Simulation summary

* amorphous InGaZnO4 with a low mass density of 5.24 g cm⁻³, In atom (with a share of the trapped electrons; neighbours O at 2.12, 2.12, 2.16 and 2.50 Å; nearest metal Zn at 2.69 Å; 1.7 Å from the defect) at an O vacancy with one H 2.5 Å away (charge -1; as H on metal; the missing O was bonded to 2 In and 2 Zn; the metals nearest to the vacant site are In at 1.7 Å, Zn at 1.8 Å, In at 2.1 Å, Zn at 2.3 Å and Ga at 3.4 Å): LAK on r2SCAN geometries (remark: such values missed their lab check, which had only other elements; a learned potential made the glass; it may ionize in a larger cell; metals trap two of the electrons, and in HSE06 such forms are almost never as stable as charge +1) ¹¹⁵In nuclear quadrupole coupling constant (C_Q) -326 MHz, asymmetry ηQ of the quadrupole coupling tensor 0.51
* initially bare m-WO3(001) after adsorption of 5.5 HF/nm², reaction HF(g) → HF(surface, split or whole), in-plane supercell area: 1.08 nm2: r2SCAN+rVV10 (remark: not checked against measurements) avg. reaction energy, zero to current coverage -1.05 eV, average ΔE of reaction over the coverage range from 3.7 per nm² to the present coverage -1.02 eV
* gaseous PtCp2, name: bis(cyclopentadienyl)platinum: binary-encounter-Bethe (BEB) theory on G0W0 levels//ωB97X-D3(BJ) (remark: not checked against measurements) total ionization cross section at an incident electron energy of 8 eV 0.336 Å², total ionization cross section at an incident electron energy of 10 eV 1.89 Å², total ionization cross section at an incident electron energy of 12 eV 4.09 Å², total ionization cross section at an incident electron energy of 15 eV 8.19 Å², total ionization cross section at an incident electron energy of 20 eV 15.2 Å², total ionization cross section at an incident electron energy of 30 eV 24.9 Å²
* HfZrO4 (P-1), Pd on Hf's site, an ordered alloy: r2SCAN with HSE06 band edges (remark: a charge may not be stable) zero-phonon transition energy for electron capture by the q = -1 defect 2.84 eV, lattice reorganization energy λ (e⁻ capture, initial q = -1) 1.84 eV, avg. phonon energy (e⁻ capture at q = -1) 40 meV, classical activation energy for non-radiative electron capture by a centre of charge -1 0.14 eV, luminescence band width at room temperature for capture of an electron by the defect with charge -1 0.79 eV
* TiAl (P4/mmm), randomly placed Cl atoms on Al sites, 5.9 per 100 lattice sites, or 12% of the Al sites: r2SCAN on PBEsol geometries (remark: many defects may have changed form on relaxing) density of states at the Fermi level 0.78 states/(eV atom)
* gaseous GaC7H10N in the saturated vapor over solid Ga2(C5H4N)2(Me)4 (C5H4N has SMILES [c-]1ccccn1), ordered model of a disordered molecular solid, C2/c symmetry, primitive-cell Z = 4: r2SCAN+rVV10//rev-vdW-DF2 (remark: the same calculation in rev-vdW-DF2 missed its lab check on differences between like compounds; melting and decomposition are ignored) amount fraction at the temperature at which the equilibrium vapour pressure is 1 Torr 1.4e-06
* amorphous 3:1:1 indium-gallium-zinc oxide, O atom (of those within 4 Å) whose 1s level changes most at interstitial H (charge -1): HSE06 on r2SCAN geometries (remark: such values missed their lab check; a learned potential made the glass; some sites aren't minima in HSE06; some sites include a lasting rearrangement of the glass; most sites probably have a lower form) average absolute ¹⁷O quadrupole coupling constant C_Q for the 3 sites where O is bonded to 3 In and 1 Zn 3.91 MHz, average of abs(C_Q) for oxygen-17 over the 5 sites where it is bound to 4 In 2.71 MHz, average absolute ¹⁷O quadrupole coupling constant C_Q for the 3 sites where O is bonded to 1 In and 2 Ga 4.77 MHz, mean abs(C_Q) of ¹⁷O over 3 sites coordinated by 1 In, 1 Ga and 1 Zn 4.62 MHz
* product complex (PC) for the ligand exchange Ta(CH3O)5(g) + Al(CH3)3(g) → Ta(CH3O)4(CH3)(g) + Al(CH3O)(CH3)2(g), total electron spin 0: PBE0-D3(BJ)//ωB97X-D3(BJ) (remark: not checked against measurements) ΔH(298 K) relative to separated reactants -178.7 kJ mol⁻¹
* step in which adsorbed Rh(CH2CHCH2)3 and adsorbed O react to give adsorbed Rh(CH2CHCH2)2 and adsorbed CH2CH(CH2)O on Rh(100): r2SCAN+rVV10//rev-vdW-DF2 (remark: the same calculation in rev-vdW-DF2 missed its lab check; a bond is so stretched that an adsorbate may be little more than its pieces; the barrier may be far too high, as the path may not begin at the reactant's lowest pose; the path may not begin at the reactant's pose; DFT didn't follow the whole path) activation energy relative to the separately adsorbed reactants 1.18 eV
* interstitial H near the interface of amorphous HfO2 on amorphous SiO2, 5.5 Å into the amorphous HfO2 from interface 2, bonded to 1 O at charge +2, bonded to 3 Hf at charge -1, Fermi level at the VBM of amorphous HfO2, against H2 molecules: DFT-r2SCAN (remark: one site in one model; its depth differs with its charge; not checked against measurements) E_f (q = -1) 3.58 eV
* bare C54-TiSi2(001), Cl atom (in Cl2MoO; bonded to Mo, and to Ti of the surface; Cl-Mo 2.41 Å, Cl-surface Ti 2.46 Å) of reacted MoOCl4 (split into Cl2Mo (on Si and Ti), O (on Si and Ti) and 2 × Cl (on Ti)), coverage 0.64 per nm²: PBEsol ΔSCF on r2SCAN+rVV10 geometries (remark: not checked against measurements; the thin slab distorts; the surface is metastable, as it has a lower form; other products may be lower) ΔBE(Cl 2p3/2) vs. Cl bonded to Mo in MoOCl4(g) (adsorbate-free surface work function Φ added) -2.94 eV
* interstitial C near the interface of nitrided SiO2 on 4H-SiC(11-20), 0.1 Å into the amorphous SiO2 from interface 2, bonded to 1 H + 1 N + 1 Si at charge +2, bonded to 1 O + 2 Si at charge -2: TASK (remark: one site in one model; a metastable level in HSE06; includes a wider rearrangement of the stack; its rebonding leaves an atom further out short of a bond; not converged with the cell's size; the same calculation in HSE06 missed its lab check) defect level (-1/-2) above EV of 4H-SiC 2.89 eV